We ran DFT (r2SCAN) on the carbon–silicon complex (C_B–Si_B) in zincblende boron nitride (net charge 0 e) (remark: such values missed their lab check) and found that its initial-state N 1s binding-energy shift from the perfect crystal (one atom 5.5 Å from the defect's centre) is -0.39 eV. We ran DFT (r2SCAN) on the magnesium–scandium complex (Mg_Al–Sc_Al) in wurtzite aluminum nitride in P6₃mc, no. 186 (net charge -1 e) (remark: such values missed their lab check) and found that its initial-state N 1s binding-energy shift from the perfect crystal (one atom 1.3 Å from the defect's centre) is -1.24 eV, its initial-state N 1s binding-energy shift from the perfect crystal (one atom 2.0 Å from the defect's centre) is -0.86 eV, its initial-state N 1s binding-energy shift from the perfect crystal (mean over 2 atoms 2.6 Å from the defect's centre) is -0.74 eV, its initial-state N 1s binding-energy shift from the perfect crystal (mean over 2 atoms 3.1 Å from the defect's centre) is -1.18 eV, its initial-state N 1s binding-energy shift from the perfect crystal (one atom 3.4 Å from the defect's centre) is -0.55 eV and its initial-state N 1s binding-energy shift from the perfect crystal (one atom 4.3 Å from the defect's centre) is -0.30 eV.